DFT results

With HSE06, we obtain for a neutral vacancy on the yttrium sublattice (V_Y) (site 1 of 3) in rhombohedral Y3LaO6 (R3) (30-atom supercell) a calculated max. energy gap near EF of 3.871 eV, a calculated HOMO-LUMO energy gap ΔEHL of 0.275 eV, a total spin magnetic moment of the cell of 3 μB and a largest atomic spin magnetic moment of 0.683 μB.
Calculations on rhombohedral AlLaO3 with TM yield a calculated max. energy gap near EF of 3.805 eV and a calculated HOMO-LUMO energy gap ΔEHL of 3.805 eV. As measured, it has a band gap of 5.6 eV (perovskite).
Calculations on rubidium at the potassium position in hexagonal ordered Cs2.5K0.5Bi (P-6m2, hexagonal) (1 in 4) with HSE06 yield a calculated max. energy gap near EF of 0.241 eV and a calculated HOMO-LUMO energy gap ΔEHL of 0.241 eV.
With r2SCAN, we obtain for Sn substituting for Bi (site 2 of 3) in AgBi3O4Br2 (Amm2) (1 in 9) a calculated max. energy gap near EF of 0.832 eV and a calculated HOMO-LUMO energy gap ΔEHL of 0.832 eV.
Calculations on a neutral vacancy on the nitrogen sublattice (V_N) (site 5 of 6) in tetragonal ordered Sc0.625Al0.375N (P4mm) (32-atom supercell) with rSCAN (remark: doubtful) yield a calculated max. energy gap near EF of 0.277 eV.
With HSE06, we obtain for Ge substituting for Ga in Ag2Ga2S3Te (C2) (1 in 8) a calculated max. energy gap near EF of 1.075 eV and a calculated HOMO-LUMO energy gap ΔEHL of 0.000 eV.
Calculations on high-pressure clinoenstatite (MgSiO3) (C2/c) with DD-RSH-CAM yield a calculated max. energy gap near EF of 9.105 eV and a calculated HOMO-LUMO energy gap ΔEHL of 9.105 eV. When MgSiO3 (enstatite, Pbca) is measured, the band gap is 8.8 eV (300 K, normal-incidence specular reflectance).
With r2SCAN, we obtain for a neutral vacancy on the calcium sublattice (V_Ca) in trigonal Pb2CaTe3 (P-3m1) (24-atom supercell) a calculated max. energy gap near EF of 1.483 eV and a calculated HOMO-LUMO energy gap ΔEHL of 0.000 eV.
With r2SCAN, we obtain for a neutral P-on-Al antisite (site 2 of 2) in InGa2Al3P6 (P-4m2) (24-atom cell) a calculated max. energy gap near EF of 0.595 eV and a calculated HOMO-LUMO energy gap ΔEHL of 0.000 eV.
Calculations on a neutral Zn vacancy (site 1 of 5) in MgZn5S5Se (Cm) (36-atom cell) with HSE06 yield a calculated max. energy gap near EF of 2.355 eV, a calculated HOMO-LUMO energy gap ΔEHL of 0.000 eV, a total spin magnetic moment of the cell of 2 μB and a largest atomic spin magnetic moment of 0.379 μB.
With HSE06@PBE, we obtain for CsAg2Br3 (Cmcm) a calculated max. energy gap near EF of 3.322 eV and a calculated HOMO-LUMO energy gap ΔEHL of 3.322 eV.
Calculations on trigonal ordered Ga0.875Al0.125Se (P3m1) with HSE06+D3(BJ) yield a calculated max. energy gap near EF of 1.831 eV and a calculated HOMO-LUMO energy gap ΔEHL of 1.831 eV.
With DD-r2SCANH, we obtain for a neutral vacancy on the tellurium sublattice (V_Te) (5-fold site) in triclinic Sc2Te3 (P-1) (30-atom supercell) (remark: doubtful: the moment doesn't fit the electron count, so bands are partly filled on this k-mesh) a calculated max. energy gap near EF of 0.615 eV, a calculated HOMO-LUMO energy gap ΔEHL of 0.000 eV, a total spin magnetic moment of the cell of 1 μB and a largest atomic spin magnetic moment of 0.131 μB.
Calculations on substitutional bismuth on the sulfur site (Bi_S) in monoclinic Ag2SO3 (P21/c) (on 1 of 8 sublattice sites) with HSE06 (remark: doubtful: the cell isn't fully relaxed) yield a calculated max. energy gap near EF of 2.188 eV, a calculated HOMO-LUMO energy gap ΔEHL of 1.212 eV, a total spin magnetic moment of the cell of 1 μB and a largest atomic spin magnetic moment of 0.285 μB. As measured, undoped Ag2SO3 (P21/c) has an optical gap of 3.31 eV (powder, UV-vis diffuse reflectance).
With PBEsol+D3(BJ), we obtain for substitutional selenium on the phosphorus site (Se_P) (site 5 of 5) in monoclinic Ba2P7I (P21/m) (on 1 of 28 sublattice sites) (remark: doubtful) a calculated max. energy gap near EF of 0.784 eV.
Calculations on tetragonal In2S2Te (I41md) with HSE06 yield a calculated max. energy gap near EF of 2.451 eV and a calculated HOMO-LUMO energy gap ΔEHL of 2.451 eV.
With HISS, we obtain for cubic ErNaRb2F6 (Fm-3m) (remark: doubtful) a calculated max. energy gap near EF of 8.100 eV.
Calculations on Ag3PO4 (P-1) with LDA yield a calculated max. energy gap near EF of 0.332 eV and a calculated HOMO-LUMO energy gap ΔEHL of 0.332 eV.
Calculations on substitutional sulfur on the selenium site (S_Se) (next to 1 Cu and 2 In) in tetragonal AlIn4CuSe8 (P-42m) (on 1 of 16 sublattice sites) with DD-r2SCANH yield a calculated max. energy gap near EF of 1.409 eV and a calculated HOMO-LUMO energy gap ΔEHL of 1.409 eV.
With HSE06, we obtain for substitutional bismuth on the tin site (Bi_Sn) in orthorhombic Ga4SnO7 (Pmn21) (on 1 of 4 sublattice sites) a calculated max. energy gap near EF of 3.050 eV and a calculated HOMO-LUMO energy gap ΔEHL of 0.000 eV.
With HSE06, we obtain for P substituting for Ge (site 2 of 2) in GeSi3 (P31m) (11.1% P) a calculated max. energy gap near EF of 0.806 eV and a calculated HOMO-LUMO energy gap ΔEHL of 0.000 eV.
Calculations on rhombohedral FrIBrCl (R3m) with DD-RSH-CAM yield a calculated max. energy gap near EF of 4.708 eV and a calculated HOMO-LUMO energy gap ΔEHL of 4.708 eV.
With HSE06, we obtain for substitutional antimony on the platinum site (Sb_Pt) in rhombohedral PtCaF6 (R-3) (on 1 of 4 sublattice sites) a calculated max. energy gap near EF of 2.570 eV, a calculated HOMO-LUMO energy gap ΔEHL of 1.463 eV, a total spin magnetic moment of the cell of 1 μB and a largest atomic spin magnetic moment of 0.420 μB.
With LDA, we obtain for As substituting for P (site 2 of 2) in B2PSb (R3m) (1 in 18) a calculated max. energy gap near EF of 0.357 eV and a calculated HOMO-LUMO energy gap ΔEHL of 0.357 eV.